First-principles data

Task: estimate the HISS result for N-vacancy defect near the interface of an amorphous Al2O3 film on amorphous Si3N4 (a-Si3N4 side, 5.2 Å from interface 2, site with 3 Si nearest neighbors) (remark: one site in one model; not converged with the cell's size; the same calculation in HSE06 missed its lab check).
Answer: Fermi level above the amorphous Si3N4 VBM at which charge states -1 and -3 have equal formation energy 3.27 eV

Task: estimate the DFT-r2SCAN result for a silicon dangling bond back-bonded to three N atoms with an Br atom added, near the interface of SiO2 on Si3N4 (6.8 Å into the a-Si3N4 from interface 1) (remark: one site in one model; one charge is only metastable; the glass itself may hold the carrier; a lower structure may be missing; the same calculation in HSE06 missed its lab check).
Answer: Fermi level above the amorphous Si3N4 VBM at which charge states +1 and 0 have equal formation energy -0.08 eV